Calculations on SnPb4S2Te3 (space group Cm) with r2SCAN yield an elastic Debye temperature θD of 166.5 K. With PBEsol, we obtain for Ca2Pd4SiGeSb2 (space group Amm2) an elastic Debye temperature θD of 226.1 K. Calculations on LaZnGa (space group Imm2) with PET-MAD-S 1.6 (machine-learned potential) yield an elastic Debye temperature θD of 222.3 K. With PBEsol, we obtain for Ti2V2CN3 (space group Pm) an elastic Debye temperature θD of 945.0 K. Calculations on Ga6PN3Sb2 (space group Cm) with SevenNet-0 (machine-learned potential) yield an elastic Debye temperature θD of 196.2 K. Calculations on Li5AgSb2O8 (space group P-4) with MACE-MPA-0 (machine-learned potential) yield an elastic Debye temperature θD of 289.2 K. With PBEsol, we obtain for KLiTa2O6 (space group Pmm2) an elastic Debye temperature θD of 536.8 K. Calculations on SrLa2O4 (space group C2/m) with rVV10 yield an elastic Debye temperature θD of 184.9 K. With MACE-MPA-0 (machine-learned potential), we obtain for SnGe9 (space group Cm) an elastic Debye temperature θD of 294.9 K. With PBEsol, we obtain for CsIrSe2 (space group R3m) an elastic Debye temperature θD of 233.3 K. Calculations on TiRu2RhAl2 (space group Cmmm) with PBEsol yield an elastic Debye temperature θD of 512.2 K. Calculations on CsLiZnO2 (space group P3m1) with PBEsol yield an elastic Debye temperature θD of 366.6 K.